Simulation summary

ZnScGaC2 in P-4m2 / PBEsol / ρ$_{calc}$ 4.969 g cm⁻³ / nearest-neighbor distance averaged over all atoms 2.212 angstrom / unit-cell edge length a 3.706 angstrom / unit cell dimension c 4.966 angstrom / mean distance between the zinc site and the 4 closest atoms 2.199 angstrom
orthorhombic Cu$_{4}$Ag$_{2}$GaSn in Amm2, orthorhombic, (010)-plane biaxial strain: -1% / MACE-MPA-0 (machine-learned potential) / average volume per atom 15 Å³ per atom
orthorhombic TaHf$_{2}$NbC$_{4}$ in Pmmm, orthorhombic / PET-OMat-S (machine-learned potential) / average volume per atom 13 Å³ per atom
orthorhombic Ta$_{2}$WMoC$_{4}$ in Amm2, orthorhombic, biaxially strained by +3% in the (010) plane, cell otherwise fixed / PBEsol / DOS within ~0.2 eV of E$_{F}$ 0.639 states/eV per atom / strain energy 45.46 meV/atom / mean biaxial stress (tension positive) 21.03 GPa